1. a single N adatom on Pt(111): RPBE (remark: the same calculation in r2SCAN+rVV10 missed its lab check on barriers) hopping diffusion barrier in the easiest direction 0.756 eV
2. fluorinated α-Al2O3(0001), with 15.3 bridging F per nm², etch step *AlF3 + HCl(g) → *AlF3-Cl + H (on 1 O) (HCl splitting its H-Cl bond), 1.37 nm² cell: r²SCAN+rVV10 (remark: a surface atom is also pulled from its site; the reacting atom has left the lattice) zero-point correction to the reaction energy (from the separated reactants to the product) 0.15 eV